DFT results

1. boron arsenide (BAs) [F-43m, no. 216], In substituting for B at the (111) coherent twin boundary, rotational twin, charge state 0: HSE06 on r2SCAN geometries (VASP) (remark: not checked against measurements) ΔE_seg (site adjacent to the fault plane, nearest position, negative = segregation favored) -0.143 eV
2. iridium (Ir) [Fm-3m, no. 225], substitutional Nb on the Ir site at the maximum of the generalized stacking fault energy (GSFE) curve for 1/6[11-2] slip on the (111) plane: r2SCAN (remark: not checked against measurements) ΔE_seg (site adjacent to the fault plane, nearest position, negative = segregation favored) -0.074 eV, ΔE_seg (most favorable site near the fault, negative = segregation favored) -0.194 eV, Δγ per 1% of sites (dilute random solution estimate) -11.3 mJ/m²
3. N_Co defect 0.9 Å beneath the Co/Si-terminated (100) surface of CoSi, N moves off-site on relaxation: rev-vdW-DF2 (remark: this method missed its lab check on pure metals; metastable, as the impurity lies over 1 eV lower away from the site) energy change on moving the impurity to this site from an equivalent site 4.3 Å below the surface -1.02 eV
4. zinc(II) oxide (ZnO) [P6_3mc, no. 186], single O vacancy at the (0001) deformation fault (I2), charge state 0: r2SCAN (remark: not checked against measurements) ΔE_seg (site adjacent to the fault plane, nearest position, negative = segregation favored) -0.013 eV, ΔE_seg (most favorable site near the fault, negative = segregation favored) -0.015 eV